[PBEsol] CoSi2 (cobalt silicide) (space group Fm-3m), randomly distributed substitutional F on Co sites, 12.1 defects per 100 lattice sites, i.e. 36% of the Co sublattice (remark: the lattice partly rebuilt itself on relaxing; a cell changed shape, which a film might not allow): shortest distance from F to the nearest F = 2.29 Å, shortest distance from F to the nearest Co = 2.55 Å, shortest distance from F to the nearest Si = 1.66 Å, shortest distance from Co to the nearest Co = 3.38 Å, shortest distance from Co to the nearest Si = 2.15 Å, shortest distance from Si to the nearest Si = 2.28 Å